Computed values

silicon nitride, N recoil, one simulation in a 182-atom β-Si3N4 cell at 0 K, 46.9 eV transferred to an atom outside the threefold axes with 3 bonds to Si, driving it towards one partner approx. 3° off their bond line, 3° from the direction of a bonded neighbour, polar angle 90° from c, Si atom at forward distance 1.7 Å and lateral offset 0.1 Å
functional: r2SCAN molecular dynamics
time of maximum potential energy: 57.2 fs
displacement of the primary knock-on atom from its lattice site at maximum potential energy: 0.91 Å
minimum N–N distance reached in the cell: 1.35 Å
d_min(N–Si) reached in the cell: 1.00 Å
minimum Si–Si distance reached in the cell: 2.10 Å

AlN [P63mc], recoiling N atom, wurtzite structure, bonded to 4 Al, 192-atom cell at 0 K, kicked about 3° off [10-10], 59° from pointing at a bonded neighbour, on a line that passes 0.5 Å from the Al atom 3.6 Å ahead, one trajectory after a recoil of 15.7 eV
functional: r2SCAN molecular dynamics
time of maximum potential energy: 42.3 fs
displacement of the primary knock-on atom from its lattice site at maximum potential energy: 2.57 Å
minimum Al–Al distance reached in the cell: 2.68 Å
d_min(Al–N) reached in the cell: 1.57 Å
minimum N–N distance reached in the cell: 1.41 Å